First-principles data

We ran r2SCAN on AuPd₂Mg₃Sc₃ in P6̄2m and found that its bare conduction-electron plasma energy E_p is 3.51 eV, its minimum unscreened plasma energy over polarizations is 2.67 eV, its lowest plasmon energy is 10.55 eV, its plasmonic FOM (−Re ε/Im ε) at 633 nm is 0.80, its solar-weighted absorptance of an optically thick sample is 35 % and its light transmittance τ_v of a 10 nm layer is 35 %.
We ran r2SCAN on Be₁₃Pa in Fm3̄c and found that its bare conduction-electron plasma energy E_p is 3.07 eV, its lowest plasmon energy is 17.84 eV, its solar-weighted absorptance of an optically thick sample is 44 %, its light transmittance τ_v of a 10 nm layer is 20 % and its interband ε_2 averaged over 800–2500 nm is 36.
We ran r2SCAN on Sr2Pd3Zn5 in Ibam and found that its bare conduction-electron plasma energy E_p is 4.35 eV, its minimum unscreened plasma energy over polarizations is 3.86 eV, its lowest plasmon energy is 10.80 eV, its plasmonic FOM (−Re ε/Im ε) at 633 nm is 1.2, its solar-weighted absorptance of an optically thick sample is 28 % and its light transmittance τ_v of a 10 nm layer is 36 %.
We ran r2SCAN on Ga₄CuIr₃La₂ in P4̄m2 and found that its bare conduction-electron plasma energy E_p is 4.09 eV, its minimum unscreened plasma energy over polarizations is 2.60 eV, its lowest plasmon energy is 13.99 eV, its plasmonic FOM (−Re ε/Im ε) at 633 nm is 0.01, its solar-weighted absorptance of an optically thick sample is 39 % and its light transmittance τ_v of a 10 nm layer is 24 %.
We ran r2SCAN on Pt₅NiNb in P4/mmm and found that its bare conduction-electron plasma energy E_p is 4.49 eV, its minimum unscreened plasma energy over polarizations is 4.41 eV, its lowest plasmon energy is 23.53 eV, its solar-weighted absorptance of an optically thick sample is 41 %, its light transmittance τ_v of a 10 nm layer is 12 % and its energy width ΔE of the hyperbolic window is 0.00 eV.
When MoNb₂Ti₄ in P1̄ is calculated with r2SCAN, the bare conduction-electron plasma energy E_p is 3.87 eV, the minimum unscreened plasma energy over polarizations is 3.27 eV, the lowest plasmon energy is 10.33 eV, the plasmonic FOM (−Re ε/Im ε) at 633 nm is 0.26, the solar-weighted absorptance of an optically thick sample is 35 % and the light transmittance τ_v of a 10 nm layer is 22 %.
When Pd3Cd in I4/mmm is calculated with r2SCAN, the bare conduction-electron plasma energy E_p is 4.88 eV, the minimum unscreened plasma energy over polarizations is 4.44 eV, the plasmonic FOM (−Re ε/Im ε) at 633 nm is 0.40, the solar-weighted absorptance of an optically thick sample is 37 %, the light transmittance τ_v of a 10 nm layer is 26 % and the energy width ΔE of the hyperbolic window is 0.00 eV.
We ran r2SCAN on Au₂BaGe₂ in I4/mmm and found that its bare conduction-electron plasma energy E_p is 5.24 eV, its minimum unscreened plasma energy over polarizations is 5.02 eV, its lowest plasmon energy is 11.49 eV, its solar-weighted absorptance of an optically thick sample is 45 %, its light transmittance τ_v of a 10 nm layer is 26 % and its energy width ΔE of the hyperbolic window is 0.00 eV.
We ran r2SCAN on Al₂Ti₅C₂N in R3̄m and found that its bare conduction-electron plasma energy E_p is 3.02 eV, its minimum unscreened plasma energy over polarizations is 1.96 eV, its lowest plasmon energy is 16.83 eV, its solar-weighted absorptance of an optically thick sample is 48 %, its light transmittance τ_v of a 10 nm layer is 24 % and its energy width ΔE of the hyperbolic window is 0.00 eV.
We ran r2SCAN on GaPd₉Ta₂ in P4/mmm and found that its bare conduction-electron plasma energy E_p is 2.54 eV, its minimum unscreened plasma energy over polarizations is 2.03 eV, its lowest plasmon energy is 21.18 eV, its solar-weighted absorptance of an optically thick sample is 41 %, its light transmittance τ_v of a 10 nm layer is 10 % and its energy width ΔE of the hyperbolic window is 0.00 eV.
We ran r2SCAN on Ag₄NiY₅ in P4/mmm and found that its bare conduction-electron plasma energy E_p is 4.95 eV, its minimum unscreened plasma energy over polarizations is 4.78 eV, its lowest plasmon energy is 11.56 eV, its plasmonic FOM (−Re ε/Im ε) at 633 nm is 0.47, its solar-weighted absorptance of an optically thick sample is 39 % and its light transmittance τ_v of a 10 nm layer is 51 %.
We ran r2SCAN on TlCdEu₂ in Fm3̄m and found that its bare conduction-electron plasma energy E_p is 3.15 eV, its lowest plasmon energy is 8.14 eV, its plasmonic FOM (−Re ε/Im ε) at 633 nm is 0.04, its solar-weighted absorptance of an optically thick sample is 40 %, its light transmittance τ_v of a 10 nm layer is 25 % and its interband ε_2 averaged over 800–2500 nm is 31.
We ran r2SCAN on Ba3Pt4In2 in C2/m and found that its bare conduction-electron plasma energy E_p is 3.11 eV, its minimum unscreened plasma energy over polarizations is 2.30 eV, its lowest plasmon energy is 9.71 eV, its solar-weighted absorptance of an optically thick sample is 48 %, its light transmittance τ_v of a 10 nm layer is 34 % and its energy width ΔE of the hyperbolic window is 0.00 eV.
When Tb3SiBr3 in I4132 is calculated with r2SCAN+rVV10, the bare conduction-electron plasma energy E_p is 1.98 eV, the lowest plasmon energy is 12.19 eV, the solar-weighted absorptance of an optically thick sample is 65 %, the light transmittance τ_v of a 10 nm layer is 61 % and the interband ε_2 averaged over 800–2500 nm is 15.
We ran r2SCAN on Ga₂Ni₉V in P4/mmm and found that its bare conduction-electron plasma energy E_p is 2.45 eV, its minimum unscreened plasma energy over polarizations is 2.21 eV, its lowest plasmon energy is 13.29 eV, its plasmonic FOM (−Re ε/Im ε) at 633 nm is 0.42, its solar-weighted absorptance of an optically thick sample is 32 % and its light transmittance τ_v of a 10 nm layer is 14 %.
We ran r2SCAN on PtFe₅ in Cmmm and found that its bare conduction-electron plasma energy E_p is 6.17 eV, its minimum unscreened plasma energy over polarizations is 6.10 eV, its plasmonic FOM (−Re ε/Im ε) at 633 nm is 0.19, its solar-weighted absorptance of an optically thick sample is 35 %, its light transmittance τ_v of a 10 nm layer is 24 % and its interband ε_2 averaged over 800–2500 nm is 31.